Computed values

eta-AuSn4 (space group Ccce), r2SCAN structure, axes c < a < b by HSE06 -> ballistic conductance per area (across the (111) plane) 0.530 ×10¹⁵ S/m²
S-phase Al2CuMg by PBEsol (remark: not checked against measurements) -> ballistic conductance per area (across the (001) plane) 0.679 ×10¹⁵ S/m², ballistic conductance per area (across the (100) plane) 0.629 ×10¹⁵ S/m², ballistic conductance per area (across the (010) plane) 0.497 ×10¹⁵ S/m², ballistic conductance per area (across the (110) plane) 0.627 ×10¹⁵ S/m², ballistic conductance per area (across the (101) plane) 0.679 ×10¹⁵ S/m², ballistic conductance per area (across the (011) plane) 0.650 ×10¹⁵ S/m²
hexagonal HfMoP (space group P-62m), r2SCAN structure by HSE06 -> ballistic conductance per area (across the (0001) plane) 0.395 ×10¹⁵ S/m², ballistic conductance per area (across the (10-10) plane) 0.211 ×10¹⁵ S/m², ballistic conductance per area (across the (11-20) plane) 0.212 ×10¹⁵ S/m², ballistic conductance per area (across the (10-11) plane) 0.357 ×10¹⁵ S/m²
Ta2Si (space group I4/mcm), r2SCAN structure by PBEsol -> ballistic conductance per area (across the (001) plane) 0.472 ×10¹⁵ S/m², ballistic conductance per area (across the (100) plane) 0.393 ×10¹⁵ S/m², ballistic conductance per area (across the (110) plane) 0.393 ×10¹⁵ S/m², ballistic conductance per area (across the (101) plane) 0.448 ×10¹⁵ S/m², ballistic conductance per area (across the (111) plane) 0.446 ×10¹⁵ S/m²
La2Zn3Ge6 (space group Cmcm), r2SCAN structure, axes c < a < b by LAK -> ballistic conductance per area (across the (111) plane) 0.183 ×10¹⁵ S/m²
CaF2-type PtGa2 by r²SCAN (remark: not checked against measurements) -> ballistic conductance per area (across the (001) plane) 0.942 ×10¹⁵ S/m², ballistic conductance per area (across the (110) plane) 0.891 ×10¹⁵ S/m², ballistic conductance per area (across the (111) plane) 0.936 ×10¹⁵ S/m², ballistic conductance per area (mean over all planes) 0.922 ×10¹⁵ S/m²
orthorhombic Cu2SnTe3 (space group Imm2), r2SCAN structure, axes a < c < b by PBEsol (remark: without dispersion, so weakly bound layers or chains may lie too far apart; it has a gap, or nearly one, in some functional, so may be no metal) -> ballistic conductance per area (across the (001) plane) 0.0508 ×10¹⁵ S/m², ballistic conductance per area (across the (100) plane) 0.0658 ×10¹⁵ S/m², ballistic conductance per area (across the (010) plane) 0.0376 ×10¹⁵ S/m², ballistic conductance per area (across the (110) plane) 0.0637 ×10¹⁵ S/m², ballistic conductance per area (across the (101) plane) 0.0630 ×10¹⁵ S/m², ballistic conductance per area (across the (011) plane) 0.0515 ×10¹⁵ S/m²
FeB-type TiSi (space group Pnma) by TASK (remark: not checked against measurements) -> ballistic conductance per area (across the (111) plane) 0.239 ×10¹⁵ S/m², ballistic conductance per area (mean over all planes) 0.236 ×10¹⁵ S/m²